* At2 Ca1 [P-3m1], +1% isotropic strain within the (0001) plane: DFT (LDA) CBM effective mass 0.20 m_0
* Br2 Cl2 Cs1 Lu1 [R3m], under 0.5 GPa: rev-vdW-DF2 (remark: doubtful) CBM effective mass 1.82 m_0
* Li2CaGeSe4 [I-42m]: DFT-PBEsol CBM effective mass 0.36 m_0
* pyrite-type MgTe2 [Pa-3]: DFT-PBEsol CBM effective mass 0.41 m_0
* C6H8N8O8 [C2/m], at 4.5 GPa: DFT (LDA) CBM effective mass 1.30 m_0
* Ga2 O6 Sn1 Zn1 [R3]: DFT (LDA) CBM effective mass 0.21 m_0
* Al2 Nb1 O8 Ta1 [P2]: DFT (r2SCAN) CBM effective mass 2.04 m_0
* Al1 Ga1 Se2 [P-6m2]: rMGGAC (remark: doubtful) CBM effective mass 0.83 m_0
* Ge1 Hf2 O8 Si1 [P2/m]: TPSS CBM effective mass 0.44 m_0
* α-CdP2: GLLB-SC CBM effective mass 0.54 m_0
* Pb1 Te2 Zn1 [R3m], -1% isotropic strain within the (0001) plane: r2SCAN+D3(BJ) CBM effective mass 0.34 m_0
* Br1 Ca4 Cl1 H6 [C2/m], under uniaxial strain of +3% in the [010] direction: MS0 (remark: doubtful) CBM effective mass 0.68 m_0